hydrogenated a-SiCN containing 39 atom % H (Si₃₆N₂₂C₂₈H₅₄ supercell), reaction Si-C + HBr → Si-Br + H-C of one molecule with one Si-C bond, at one 1.91 Å bond picked as typical, with the attacked Si bonded to 1 N and 3 C, and the leaving C to 4 Si at angles of 99°, 102° and 108° to the bond, in the product
functional: r2SCAN+rVV10
remark: the glass is a bond-switching model; the molecule splits at another bond first
d(Si–C) between the attacked and leaving atoms: 3.32 angstrom
distance from the molecule-derived Br to the attacked Si site: 2.33 angstrom
separation between the incoming molecule's Br and the transferred H: 2.81 angstrom
distance d(C–H) between the leaving and transferred atoms: 1.09 angstrom